{"formula": "CsTlNb2O7", "sg": "#123", "xc": "DFT (PBE)", "electronic density of states near the Fermi level (within about 0.4 eV) [states/eV per atom]": 0.267}
{"formula": "Sn2Si6C5Ge3", "sg": "#156", "case": "applied [1-100]–[0001] shear of +3%", "xc": "TPSS", "electronic density of states near the Fermi level (within about 0.4 eV) [states/eV per atom]": 0.171}
{"formula": "MoSi7C8", "sg": "#160", "xc": "BLYP", "electronic density of states near the Fermi level (within about 0.4 eV) [states/eV per atom]": 0.142}
{"formula": "Sn2CGe", "sg": "#8", "xc": "optB88-vdW", "electronic density of states near the Fermi level (within about 0.4 eV) [states/eV per atom]": 0.106}
{"formula": "Co3TlN", "sg": "#221", "case": "ferromagnetic", "xc": "DFT (PBEsol)", "electronic density of states near the Fermi level (within about 0.4 eV) [states/eV per atom]": 0.863, "spin polarization near EF [%]": -40.95, "largest local spin magnetic moment μ_spin [μ_B]": 0.871}
{"formula": "ordered Hf1.5Zr0.5NbN3", "sg": "#156", "xc": "DFT (PBE)", "electronic density of states near the Fermi level (within about 0.4 eV) [states/eV per atom]": 0.389}
{"formula": "ZrMn6Al3As3", "sg": "P-6m2", "xc": "TPSS", "electronic density of states near the Fermi level (within about 0.4 eV) [states/eV per atom]": 0.564, "spin polarization near EF [%]": 7.31, "largest local spin magnetic moment μ_spin [μ_B]": 2.075}
{"formula": "ZrTa2W3C6", "sg": "Cm", "case": "-1.6% uniaxial strain along [010]", "xc": "DFT (PBE)", "electronic density of states near the Fermi level (within about 0.4 eV) [states/eV per atom]": 0.370, "energy relative to the unstrained structure [meV per atom]": 3.784, "uniaxial stress σ (positive in tension) [GPa]": -6.812}
{"formula": "Ru5CuAl6", "sg": "Cmmm", "case": "-1.2% uniaxial strain along [001]", "xc": "DFT (PBE)", "electronic density of states near the Fermi level (within about 0.4 eV) [states/eV per atom]": 0.490}
{"formula": "ordered Hf0.5Zr0.5Nb2N3", "sg": "#12", "xc": "DFT (LDA)", "electronic density of states near the Fermi level (within about 0.4 eV) [states/eV per atom]": 0.346}
{"formula": "manganese disulphide (MnS2)", "sg": "#205", "experimental value": "MnS2 (pyrite, Pa-3): ordered moment = 5 μB (for Mn)", "xc": "DFT (r2SCAN)", "electronic density of states near the Fermi level (within about 0.4 eV) [states/eV per atom]": 0.186, "spin polarization near EF [%]": -85.49, "largest local spin magnetic moment μ_spin [μ_B]": 1.182}
{"formula": "4H(b)-tantalum(IV) selenide", "case": "biaxially strained by -2.4% in the (0001) plane", "xc": "PBE+D3(BJ)", "electronic density of states near the Fermi level (within about 0.4 eV) [states/eV per atom]": 0.503, "energy relative to the unstrained structure [meV per atom]": 15.16, "half-trace of the in-plane stress tensor (compression negative) [GPa]": -5.047}
{"formula": "Pb3ZrNb2O9", "sg": "#99", "xc": "DFT (r2SCAN)", "electronic density of states near the Fermi level (within about 0.4 eV) [states/eV per atom]": 0.284}
{"formula": "RuPtAgAl", "sg": "#215", "xc": "DFT (r2SCAN)", "electronic density of states near the Fermi level (within about 0.4 eV) [states/eV per atom]": 0.631, "spin polarization near EF [%]": -30.64}
{"formula": "Hf3W3Zr2C4", "sg": "P3m1", "xc": "WC", "electronic density of states near the Fermi level (within about 0.4 eV) [states/eV per atom]": 0.655}
{"formula": "Zr3NbO8", "sg": "#123", "case": "pressurized to 4.5 GPa", "xc": "DFT (PBE)", "remark": "doubtful", "electronic density of states near the Fermi level (within about 0.4 eV) [states/eV per atom]": 0.271}
{"formula": "Nb2WVO8", "sg": "#35", "xc": "DFT (PBE)", "remark": "not the ground state", "electronic density of states near the Fermi level (within about 0.4 eV) [states/eV per atom]": 0.373, "spin polarization near EF [%]": 13.67, "largest local spin magnetic moment μ_spin [μ_B]": 1.622}
{"formula": "ZrCo6Ge6", "sg": "#191", "xc": "DFT (PBEsol)", "electronic density of states near the Fermi level (within about 0.4 eV) [states/eV per atom]": 0.780}
{"formula": "ordered ReS1.25Se0.75", "sg": "#6", "case": "-4.5% equibiaxial strain in (001), other strain components zero", "xc": "optB88-vdW", "electronic density of states near the Fermi level (within about 0.4 eV) [states/eV per atom]": 0.290}
{"formula": "NbRu11", "sg": "#155", "xc": "r²SCAN+rVV10", "electronic density of states near the Fermi level (within about 0.4 eV) [states/eV per atom]": 0.907}
{"formula": "Pb2Si4C3Ge3", "sg": "#156", "xc": "optB88-vdW", "electronic density of states near the Fermi level (within about 0.4 eV) [states/eV per atom]": 0.208}
{"formula": "SnSi11", "sg": "#156", "xc": "DFT (PBEsol)", "remark": "doubtful", "electronic density of states near the Fermi level (within about 0.4 eV) [states/eV per atom]": 0.080}
{"formula": "ZrTi5N6", "sg": "#12", "case": "+1% strain applied along the [100] axis", "xc": "DFT (LDA)", "electronic density of states near the Fermi level (within about 0.4 eV) [states/eV per atom]": 0.412}
{"formula": "NbMo3S8", "sg": "#25", "case": "biaxially strained by -1.2% in the (010) plane", "xc": "PBE+D3(BJ)", "electronic density of states near the Fermi level (within about 0.4 eV) [states/eV per atom]": 0.246, "energy relative to the unstrained structure [meV per atom]": 4.603, "half-trace of the in-plane stress tensor (compression negative) [GPa]": -3.365}